formula & space group & system & method & remark & result \\
\hline
alpha-Al2O3 & R-3c & interstitial As, in the lowest form on its migration path & HSE06 hybrid DFT & not checked against measurements & relaxation volume (charge -1, Fermi level at the valence band top) 27.2 Å³; relaxation volume (charge -1, Fermi level at the conduction band bottom) 18.9 Å³ \\
one excess Ga atom in hydrogenated a-SiN at 20 at.% H & - & charge 0, mean over cells' lowest sites & DD-PBE0 on r2SCAN geometries & not checked against measurements; the glass is a bond-switching model; the guest binds to a flaw of the glass in some cells & solution energy (against a free Ga atom) -0.97 eV \\
aqueous cleavage of the Si-N bond of Si(NH2)3-N(SiH3)2 (a cluster model of silicon nitride) by HO2⁻ (keeping its O-O bond) & - & 3 further explicit waters, etchant at 1 mol/L, associative path & r2SCAN-D4/SMD//B3LYP-D4 & this method missed its lab check; ωB97M-V's Si-N barriers are far below those from measured etch rates & Gibbs energy barrier at 25 °C (largest rise from the reactants or any minimum reached first) 63.3 kJ/mol; log10 of the Eyring rate per bond in s⁻¹ (25 °C, 1 mol/L of etchant) 1.7 \\
reaction H$_2$O + [Ga(OH)$_3$(NH$_2$)]⁻ → NH$_3$ + [Ga(OH)$_4$]⁻ in aqueous solution & - & undissociated molecules at 1 mol/L in pure water, no explicit solvent & DLPNO-CCSD(T)/CBS//B3LYP-D4 plus ωB97M-V/SMD solvation & checked against only a few measurements & Gibbs energy of reaction at 25 °C -48.1 kJ/mol \\
amorphous TiO$_2$ surface bearing 4.1 OH groups per nm² & - & reaction O-H* + Hf(NMe2)4 → O-Hf(NMe2)3* + HNMe2 (Hf(NMe2)4 = tetrakis(dimethylamido)hafnium) at a full inhibitor layer of 3-hexyne (bound by hexyne + H* → C6H11*; 2.7 per nm²), 1.46 nm² cell, gas at 10 Pa & transition-state theory on optB88-vdW//r2SCAN+rVV10 & not checked against measurements; an unconfirmed saddle; one patch of a glass that a learned potential made; with estimated vibrations & Arrhenius activation energy of the reaction from the adsorbed state (250 °C) 0.94 eV; log10 of the rate constant of the reaction from the adsorbed state in s⁻¹ (250 °C) -0.4; log10 of the reaction probability per collision (250 °C) -11.5 \\
low-density amorphous InGaZnO$_4$ (5.53 g/cm³) & - & O atom (bonded to 2 In, 1 Ga and 1 Zn; 2.46 Å from the defect) at an O vacancy holding two H (charge 0; as two H on metals; the missing O was bonded to 4 In; nearest metals In at 2.1 Å, In at 2.3 Å, In at 2.3 Å, In at 2.5 Å and Zn at 3.5 Å) & HSE06 on r2SCAN geometries & such values missed their lab check; a learned potential made the glass; the structure isn't a minimum in HSE06 & quadrupole coupling C_Q of ¹⁷O 2.44 MHz \\
clean m-HfO$_2$($\bar{1}$11) & - & S atom (bonded to 2 H, and to Hf of the surface; donating an H bond to O) of intact adsorbed H2S, coverage 0.76 per nm² & r2SCAN ΔSCF on r2SCAN+rVV10 geometries & its lab check passed, but had no case like this; at best metastable, as a reacted form is lower & core-level S 2p3/2 binding energy (from the vacuum level of the adsorbate-free surface, calibrated to one measured line) 168.83 eV \\
Si(111), with one H on each top Si atom & - & etch step (*Si)2Si(OH)2 + HF(g) → (*Si)SiF(OH)2 + *SiH (HF breaking the Si-Si back bond; once the site has reacted with 1 H2O), 1.15 nm² cell & ωB97M-V//r2SCAN+rVV10 with a CCSD(T) cluster correction & not checked against measurements & adsorption energy before reaction (negative if bound) -0.45 eV; reaction energy (from the separated reactants to the product) -1.17 eV \\
In-Ga-Zn oxide (amorphous, 2:1:3 metal atomic ratio) & - & In atom (bonded to 5 O; 3.58 Å from the defect) at an O vacancy holding one H (charge +1; as H on metal; the missing O was bonded to 1 In, 2 Ga and 1 Zn; nearest metals Ga at 1.8 Å, Zn at 2.0 Å, Ga at 2.3 Å, In at 2.6 Å and In at 3.3 Å) & HSE06 on r2SCAN geometries & such values missed their lab check, which had only other elements; a learned potential made the glass & quadrupole coupling C_Q of ¹¹⁵In 188 MHz \\
the gas-phase ion-pair formation e⁻ + FeCp(OH) → FeCp⁺ + OH⁻ + e⁻ & - & - & PBE0-D3(BJ)//ωB97X-D3(BJ) & not checked against measurements & thermochemical threshold energy at 0 K 9.41 eV \\
wurtzite-phase Al$_{0.67}$Sc$_{0.33}$N(0001) layer between two platinum (111) contacts held at the same potential & - & 8 cation planes thick, ordered alloy with zigzag chains of the rarer cation, fcc Pt strained to fit the film, abrupt single-domain model, with Si in place of all the outermost cations at its top interface, polarized toward the top interface, at the interface that the polarization points away from & r2SCAN+rVV10 & not checked against measurements; an electrode reconstructed & distance from the film's outermost cations to the electrode's first plane 2.58 Å; buckling of the electrode's first plane 0.41 Å; Bader charge of the nearer half of the electrode 0.67 e/nm²; mean Bader charge of the film's outermost N -1.82 e; greatest height of the film's N beyond its outermost cations 0.51 Å \\
bare Ge(100), with buckled dimers (p(2×2)) & - & surface Ge atom (bonded to 3 Ge, and to N of the adsorbate; 0.4 Å below the adsorbate-free surface's top heavy atom) beside the adsorbed product of the step SiMe3(NMe2) → SiMe3* + NMe2*, coverage 0.78 per nm² & r2SCAN+rVV10 & the product may have lower forms & shortest bond length Ge-Ge 2.46 Å; longest bond length Ge-Ge 2.51 Å; bond length Ge-N (to the adsorbate) 1.87 Å \\
a single Ce adatom on Ag(111) & - & - & transition-state theory on r2SCAN+rVV10 & this method missed its lab check on barriers; only a scale, as the barrier is under 3 kT & rate per path of hopping in the easiest direction (25 °C) 4.6e+11 s⁻¹; rate per path of hopping in the easiest direction (100 °C) 5.2e+11 s⁻¹; rate per path of hopping in the easiest direction (250 °C) 6.1e+11 s⁻¹; rate per path of hopping in the easiest direction (400 °C) 6.6e+11 s⁻¹ \\
bixbyite indium oxide & - & N substituting for O paired with interstitial H (N$_{\mathrm{O}}$–H$_{\mathrm{i}}$), charge +1, spin 1/2, about C1 symmetry, nucleus: O with 4 In at 2.12 to 2.23 Å, 2.89 Å from the atom with the most spin & DD-PBE0 on HSE06 geometries & this charge is never the stable one; the sign means little, as η is near 1 & quadrupole coupling eQVzz/h of ¹⁷O -2.13 MHz \\
C$_2$H$_2$_ad → 2 CH_ad on Co/Si-terminated CoSi(100) & - & - & rev-vdW-DF2 & this method missed its lab check & activation barrier from the adsorbed reactant 1.34 eV; energy of the transition state relative to the gas-phase reactant -0.73 eV \\
aqueous cleavage of the Ge-H bond of GeH(GeH3)2-H (a cluster model of germanium) by OH⁻ with N(CH3)4⁺ & - & 3 further explicit waters, etchant at 1 mol/L, its parts already together, an alternative to the lowest path found, direct path with no adduct & ωB97M-V/C-PCM//B3LYP-D4 & this method missed its lab check; ωB97M-V's barriers for Ge and SiGe are far above those from measured etch rates & Gibbs energy barrier at 25 °C (largest rise from the reactants or any minimum reached first) 128.4 kJ/mol \\
the (11-27)[1-100] symmetric tilt grain boundary in hcp Hf & - & - & r2SCAN meta-GGA & not checked against measurements; may depend on the cell's size & work of separation 3.32 J/m² \\
H interstitial near the Al$_2$O$_3$/4H-SiC(0001) interface & - & 4.9 Å into the amorphous Al2O3 from interface 1, the Si face, (0001), of 4H-SiC against Al2O3, bonded to 1 O at charge +1, bonded to 2 Al at charge -1, Fermi level at the VBM of 4H-SiC, against H2 molecules & r2SCAN meta-GGA & one site in one model; not checked against measurements & formation energy (charge +1) -0.46 eV; formation energy (charge 0) 2.53 eV \\
gas-phase reaction WCp2H2 → WCp2H + H & - & - & a collision-limit estimate on PBE0-D3(BJ) & not checked against measurements & log10 of an upper bound on the high-pressure rate constant in s⁻¹ (200 °C) -15.9; log10 of an upper bound on the high-pressure rate constant in s⁻¹ (300 °C) -10.1; log10 of an upper bound on the high-pressure rate constant in s⁻¹ (400 °C) -6.1 \\
decomposition of adsorbed C$_2$H$_5$ to adsorbed CH$_3$ and adsorbed CH$_2$ on the Ru(0001) surface & - & - & harmonic transition-state theory on rev-vdW-DF2 & this method missed its lab check on barriers & log10 of the forward rate constant in s⁻¹ (200 °C) 4.2; log10 of the forward rate constant in s⁻¹ (300 °C) 5.9; log10 of the forward rate constant in s⁻¹ (400 °C) 7.0; log10 of the backward rate constant in s⁻¹ (300 °C, per site at unit coverages) 1.5 \\
a-Si$_3$N$_4$ surface bearing 4.3 NH$_2$ groups and 4.3 NH groups per nm² & - & full inhibitor layer of pyrrole (bound by pyrrole → C4H4N* + H*, opening a bond of the surface), 1.16 nm² cell, 1.7 molecules per nm² & rev-vdW-DF2//r2SCAN+rVV10 & r2SCAN+rVV10 missed its lab check on layers' densities and losses; one more molecule would fit; one patch of a glass that a learned potential made; sensitive to the site; the slab has a lower form; this layer may not form & mean reaction energy per molecule -1.44 eV; reaction energy of putting back the most weakly held molecule -0.99 eV \\
tetragonal (P42/nmc) Hf0.5Zr0.5O2 with Ba on 3.12% of the cation sites and compensating vacancies on 1.56% of the O sites & - & clamped to the polar phase's (111) plane at 0% biaxial strain, in its own lowest orientation, one quasi-random Zr16Hf15BaO63 cell & DFT-LDA & the same calculation in r2SCAN+rVV10 missed its lab check; the tetragonal cell is distorted, and is tetragonal only on average & mean static permittivity (at fixed strain) 32.4; static permittivity normal to the film (at fixed strain, with its fourfold axis at about 55° to the film's normal) 30.9; lowest principal static permittivity (at fixed strain) 26.7; middle principal static permittivity (at fixed strain) 32.6; highest principal static permittivity (at fixed strain) 37.8 \\
solution-phase equilibrium [Ce(HO$_2$)$_2$(H$_2$O)$_5$]⁺ ⇄ [Ce(HO$_2$)$_2$(OH)(H$_2$O)$_3$] + H⁺ + H$_2$O (solvent: water) & - & ligand, in any protonation state: peroxide & PBE0-D3(BJ)/SMD//B3LYP-D4 with 12 explicit outer waters & the same calculation in ωB97M-V/SMD missed its lab check; the method's mean absolute error on like measurements is 2.2 log units & pKa at 25 °C 9.3 \\
a-Si:H with 10 at.% H (H$_{12}$Si$_{108}$ model) & - & reaction Si-H + HF → Si-F + H2 of one molecule with one Si-H bond, at one 1.49 Å bond picked as typical, with the attacked Si bonded to 2 H and 2 Si, and the leaving H to 1 Si & PBE0-D3(BJ) on r2SCAN+rVV10 geometries & barely checked against measurements; a learned potential made the glass; probably about 0.2 eV too low, to judge by coupled cluster on molecules & activation barrier (from the molecule's lowest state beside the bond) 1.08 eV \\